PtPdSi2 (space group Pmn21); DFT (PBEsol); DOS near EF (about ±0.2 eV): 0.243 states/eV per atom
2H-CuInO2 (space group P63/mmc), (11-20) surface, 6.6 Å film; DFT (PBE) (remark: doubtful: it includes the strain energy of another functional's geometry); surface formation energy: 0.97 J/m2
In3NiPd (space group P3m1); revPBE (remark: doubtful: it includes the strain energy of another functional's geometry); formation energy: -0.22 eV per atom
CoPdNi4Si12 (space group Cmmm); DFT (r2SCAN); V/N: 13.3 Å3/atom
CoFePd (space group I4mm); PET-OMat-S (machine-learned potential) (remark: doubtful: it relaxed to a cell whose proportions differ from the given one's by over 8%); V/N: 13.0 Å3/atom
B2 potassium chloride (space group Pm-3m), (110) slab, 7.9 Å film; DFT (PBEsol); electron affinity (EA): 1.25 eV [experimental value: KCl (Fm-3m): electron affinity 0.38 eV (single crystal, additively coloured crystal with K colloids, 300-450 C, assuming metal work function 2.2 eV, electronic conductivity temperature dependence)]
MoNbSi6Ti (space group P2); PET-OMAD-S (machine-learned potential); V/N: 13.8 Å3/atom
CaGeHfO6Sr (space group F-43m); MACE-MPA-0 (machine-learned potential); maximum zone-centre phonon frequency ω_max of the modelled cell: 813.6 cm^-1